Calculated properties

[HSE06 ΔSCF on r²SCAN+rVV10 geometries] β-Si3N4(0001) with 6.0 NH2 and 6.0 NH per nm², surface N atom (bonded to 2 H and Si, and to Al of the adsorbate; level with the adsorbate-free surface's top heavy atom; one of 2 alike) beside the adsorbed product of the step N-AlMe(OiPr)* + NH3 → N-Al(NH2)(OiPr)* + CH4 (earlier: AlMe2(OiPr) monomer binds at N-H and loses Me as CH4), coverage 0.67 per nm² (remark: its lab check passed, but had no case like this; the product may have lower forms): nitrogen 1s ionisation energy referred to the adsorbate-free surface's vacuum level after calibration against a single measured line = 402.68 eV, N 1s BE shift from the substrate signal = 2.24 eV
[HSE06 ΔSCF on r²SCAN+rVV10 geometries] bare (-111) surface of monoclinic HfO2, N atom (bonded to 2 C and Si, and to Hf of the surface; one of 2 alike) of intact adsorbed SiMe2(NMe2)2, areal coverage of 0.76 per square nanometer (remark: its lab check passed, but had no case like this; at best metastable, as a reacted form is lower): nitrogen 1s ionisation energy referred to the adsorbate-free surface's vacuum level after calibration against a single measured line = 404.60 eV
[PBEsol ΔSCF on r²SCAN+rVV10 geometries] OH-terminated α-cristobalite SiO2(101) bearing 4.9 single Si–OH groups per square nanometer, N atom (in C4H13N2Si; bonded to 2 C and Si) of the adsorbed product of the step O-H* + SiH(NMe2)3 → O-SiH(NMe2)2* + HNMe2, areal coverage of 0.61 per square nanometer (remark: its lab check passed, but had no case like this; the product may have lower forms): nitrogen 1s ionisation energy referred to the adsorbate-free surface's vacuum level after calibration against a single measured line = 404.38 eV
[PBEsol ΔSCF on r²SCAN+rVV10 geometries] Ru(0001)-(2×2) with 0.25 ML of O in hcp sites, N atom (in C6H14NSi; bonded to 2 C and Si) of reacted SiH3(NiPr2) (split into C6H14NSi (on O and Ru) and 3 × H (on Ru)), areal coverage of 0.99 per square nanometer (remark: its lab check passed, but had no case like this; other products may be lower): N 1s core-level binding energy relative to E_F (calibrated against one experimental peak) = 397.79 eV
[HSE06 ΔSCF on r²SCAN+rVV10 geometries] amorphous Al2O3 with 7.2 OH per nm², N atom (bonded to 2 H and C, and to Al of the surface) of intact adsorbed aniline, coverage 0.90 per nm² (remark: one small patch, and a learned potential made the glass; the surface is metastable, as it has a lower form): nitrogen 1s ionisation energy referred to the adsorbate-free surface's vacuum level after calibration against a single measured line = 406.22 eV
[PBEsol ΔSCF on r²SCAN+rVV10 geometries] pristine GaAs(110), N atom (in C6H18HfN3; bonded to 2 C and Hf, and to Ga of the surface) of the adsorbed product of the step Hf(NMe2)4 → Hf(NMe2)3* + NMe2*, areal coverage of 0.74 per square nanometer (remark: its lab check passed, but had no case like this; the product may have lower forms): nitrogen 1s ionisation energy referred to the adsorbate-free surface's vacuum level after calibration against a single measured line = 403.96 eV
[PBEsol ΔSCF on r²SCAN+rVV10 geometries] adsorbate-free cubic-phase TaN(100) with structural distortion, surface N atom (bonded to 4 Ta, and to B of the adsorbate; 0.2 Å above the adsorbate-free surface's top heavy atom) beside reacted B2H6 (rearranged), areal coverage of 0.65 per square nanometer (remark: its lab check passed, but had no case like this; the thin slab distorts; the surface is metastable, as it has a lower form; the slab is probably too thin, so it may be 0.4 eV off; other products may be lower): N 1s core-level binding energy relative to E_F (calibrated against one experimental peak) = 398.44 eV, N 1s BE shift from the substrate signal = -0.19 eV
[r²SCAN ΔSCF on r²SCAN+rVV10 geometries] gaseous (tert-butylimido)tris(ethylmethylamido)tantalum (Ta(NtBu)(NEtMe)3), N atom (bonded to C and Ta), single molecule in vacuum (remark: its lab check passed, but lacked some of these elements): N 1s BE (vs. E_vac, one-point calibration to experiment) = 401.55 eV, XPS chemical shift of N 1s vs. N bonded to 3 H in NH3(g) = -3.97 eV, ΔBE_initial(N 1s) vs. N bonded to 3 H in NH3(g) = -1.02 eV, final-state component ΔE_final of the N 1s shift from N bonded to 3 H in NH3 gas = -2.95 eV
[PBEsol ΔSCF on r²SCAN+rVV10 geometries] pristine AlN(10-10), surface N atom (bonded to 3 Al, and to Al of the adsorbate; level with the adsorbate-free surface's top heavy atom) beside intact adsorbed AlMe2Cl, areal coverage of 1.08 per square nanometer (remark: its lab check passed, but had no case like this; at best metastable, as a reacted form is lower): nitrogen 1s ionisation energy referred to the adsorbate-free surface's vacuum level after calibration against a single measured line = 401.56 eV, N 1s BE shift from the substrate signal = 0.20 eV
[PBEsol ΔSCF on r²SCAN+rVV10 geometries] uncovered (111) face of iridium, N atom (bonded to N and C, and to Ir of the surface) of intact adsorbed benzotriazole, areal coverage of 0.98 per square nanometer (remark: its lab check passed, but had no case like this): N 1s core-level binding energy relative to E_F (calibrated against one experimental peak) = 398.90 eV
[PBEsol ΔSCF on r²SCAN+rVV10 geometries] amorphous InGaZnO4 with 6.9 OH per nm², N atom (bonded to 2 C and Zr, and to Ga of the surface; N-C 1.47 Å, N-Zr 2.35 Å, N-surface Ga 2.16 Å) of intact adsorbed ZrCp(NMe2)3, coverage 0.86 per nm² (remark: its lab check passed, but had no case like this; one small patch, and a learned potential made the glass; the surface is metastable, as it has a lower form; at best metastable, as a reacted form is lower): nitrogen 1s ionisation energy referred to the adsorbate-free surface's vacuum level after calibration against a single measured line = 403.17 eV
[RPBE ΔSCF on r²SCAN+rVV10 geometries] clean C54-TiSi2(001), N atom (bonded to N, and to Si and Ti of the surface) of intact adsorbed N2O, areal coverage of 0.64 per square nanometer (remark: its lab check passed, but had no case like this; the thin slab distorts; the surface is metastable, as it has a lower form; at best metastable, as a reacted form is lower): N 1s core-level binding energy relative to E_F (calibrated against one experimental peak) = 397.41 eV
[r²SCAN ΔSCF on r²SCAN+rVV10 geometries] bare Si(100) in the p(2×2) buckled-dimer reconstruction, N atom (bonded to 3 Si of the surface) of reacted NF3 (split into N (on Si) and 3 × F (on Si)), areal coverage of 0.85 per square nanometer (remark: other products may be lower): nitrogen 1s ionisation energy referred to the adsorbate-free surface's vacuum level after calibration against a single measured line = 402.39 eV
[r²SCAN ΔSCF on r²SCAN+rVV10 geometries] pristine MgO(100), N atom (bonded to 2 H and C, and to Mg of the surface) of intact adsorbed aniline, areal coverage of 0.71 per square nanometer: nitrogen 1s ionisation energy referred to the adsorbate-free surface's vacuum level after calibration against a single measured line = 405.15 eV
[RPBE ΔSCF on r²SCAN+rVV10 geometries] pristine RuAl(110), N atom (bonded to N and O) of intact adsorbed N2O, areal coverage of 1.00 per square nanometer (remark: its lab check passed, but had no case like this; at best metastable, as a reacted form is lower): N 1s core-level binding energy relative to E_F (calibrated against one experimental peak) = 399.18 eV
[HSE06 ΔSCF on r²SCAN+rVV10 geometries] pristine GaN(10-10), surface N atom (bonded to H and 3 Ga; level with the adsorbate-free surface's top heavy atom) beside reacted HBr (split into Br (on Ga) and H (on N)), areal coverage of 1.01 per square nanometer (remark: its lab check passed, but had no case like this; other products may be lower): nitrogen 1s ionisation energy referred to the adsorbate-free surface's vacuum level after calibration against a single measured line = 402.66 eV, N 1s BE shift from the substrate signal = 0.87 eV
[r²SCAN ΔSCF on r²SCAN+rVV10 geometries] uncovered (110) face of tungsten, N atom (bonded to 2 C and Si, and to W of the surface; one of 2 alike) of intact adsorbed SiMe2(NMe2)2, areal coverage of 0.88 per square nanometer (remark: its lab check passed, but had no case like this; at best metastable, as a reacted form is lower): N 1s core-level binding energy relative to E_F (calibrated against one experimental peak) = 399.87 eV
[HSE06 ΔSCF on r²SCAN+rVV10 geometries] bare anatase TiO2(101), N atom (in C2H6N; bonded to 2 C, and to Ti of the surface) of the adsorbed product of the step SiMe3(NMe2) → SiMe3* + NMe2*, coverage 0.86 per nm² (remark: its lab check passed, but had no case like this; the product may have lower forms): nitrogen 1s ionisation energy referred to the adsorbate-free surface's vacuum level after calibration against a single measured line = 403.14 eV
[PBEsol ΔSCF on HSE06 geometries] amorphous HfO2 on amorphous In2O3, added N atom (bonded to 1 H at 1.02 Å, 2 In at 2.07 to 2.10 Å and 1 Hf at 2.25 Å; 0.7 Å into the amorphous In2O3 from the interface) at an O vacancy with added NH (charge 0; 1.0 Å into the amorphous In2O3 from the interface) in a stack (remark: atoms' shifts narrowly missed their lab check; one small model of the interface): N 1s core-level binding energy referenced to the a-In2O3 VBM (calibrated against one experimental line) = 395.36 eV
[r²SCAN ΔSCF on r²SCAN+rVV10 geometries] bare TiN(100), surface N atom (bonded to 5 Ti, and to Ta of the adsorbate; 0.2 Å above the adsorbate-free surface's top heavy atom) beside intact adsorbed Ta(NMe2)5, coverage 0.86 per nm² (remark: its lab check passed, but had no case like this): N 1s core-level binding energy relative to E_F (calibrated against one experimental peak) = 397.63 eV, N 1s BE shift from the substrate signal = 0.41 eV, initial-state N 1s chemical shift referenced to the substrate signal = 0.42 eV, ΔBE_final(N 1s) vs. substrate peak = -0.01 eV
[PBEsol ΔSCF on r²SCAN geometries] amorphous SiO2 capacitor with TaN(001) electrodes and 4.0 excess O atoms per nm², N atom (bonded to 6 Ta at 2.20 to 2.25 Å; 4.4 Å into the electrode from the electrode's outer plane) in a stack (remark: atoms' shifts narrowly missed their lab check; one small model of the interface): N 1s core-level binding energy referenced to E_F and calibrated against one experimental peak = 398.33 eV, N 1s core-level shift relative to the mean binding energy inside the electrode = 0.01 eV, N 1s BE shift due to initial-state effects, relative to the average BE inside the electrode = 0.01 eV, final-state relaxation contribution to the N 1s binding-energy shift with respect to the average line inside the electrode = 0.00 eV
[r²SCAN ΔSCF on r²SCAN+rVV10 geometries] bare Mo(110), N atom (in C4H12N2Sn; bonded to 2 C and Sn, and to Mo of the surface) of reacted Sn(NMe2)4 (split into C4H12N2Sn (on Mo) and 2 × C2H6N (on Mo)), coverage 0.89 per nm² (remark: its lab check passed, but had no case like this; other products may be lower): N 1s core-level binding energy relative to E_F (calibrated against one experimental peak) = 398.43 eV